DFT results

compound & symmetry & case & method & surface energy [J/m²] \\
\hline
rock-salt titanium mononitride & Fm3̄m, cubic & (001)-oriented surface, 8.4 Å slab & SevenNet-0 (machine-learned potential) & 1.4 \\
MnFe₂ & Cmmm, orthorhombic & (010)-oriented surface, 8.0 Å slab & PET-OMat-S (machine-learned potential) & 2.5 \\